First-principles data

Zr6C3N2 (110) [C2/m], 14.1 Å thick film by r2SCAN+D3(BJ) → γ_surf 2.91 J m-2
SrCoAsO6 (11-20) [P312], 7.3 Å thick film by DFT-HSE06 → average distance from each atom to its closest neighbor 1.802 Å, slab thickness between the outermost nuclei 6.702 Å, shortest interatomic distance d_min 1.626 Å
TiVW (100) [P4/nmm], 9.3 Å thick film by DFT-HSE06 → WF 3.82 eV
MgTi4N5 (010) [Immm], 6.3 Å thick film by DFT-HSE06 → calculated band-gap energy 0.00 eV
Zr3Ir2PdAl3, (10-10)-oriented slab, slab thickness of about 12 Å, indexed in the ordered cell, Zr atoms nearest the surface replaced with Hf by DFT-PBEsol → DOS near E_F (about ±0.2 eV) 0.653 states/eV per atom
Sr2PdNi3Ge4 [C222], Al replacing Ge (Al_Ge) (site 1 of 3), 1/12 substitution by DFT-r2SCAN → substitution energy 0.02 eV
Ba3Mg4Au4 [Immm], neutral B at an interstitial site (B_i), simulation box of 33 atoms by DFT-HSE06 → DOS near E_F (about ±0.4 eV) 0.476 states/eV per atom
CsCeCuS3 [Cmcm] by DFT-r2SCAN → calculated largest energy gap near the Fermi level 0.819 eV, calculated electronic gap between occupied and empty levels 0.819 eV
CuSnSbSe3 (010) [P21/m], 8.0 Å thick film by HSE12s → calculated minimum direct band gap 1.084 eV
Ca2NI [P63/mmc], neutral I vacancy defect (Vac_I), simulation box of 32 atoms by DFT-r2SCAN → mean outward displacement of first-shell atoms from the defect site -0.032 Å, maximum change in position of a host atom 0.032 Å
Ti2AlO [P63/mmc], neutral Ti-on-Al antisite, 32-atom cell by DFT-r2SCAN → DOS near E_F (about ±0.4 eV) 0.533 states/eV per atom
Zr3Pt4Sb4 [I-42m], neutral Zr vacancy defect (Vac_Zr) (site 1 of 2), vs. pure elements, 33 atoms/cell by r2SCAN+SOC (remark: doubtful: it includes the strain energy of another functional's geometry) → formation enthalpy 4.91 eV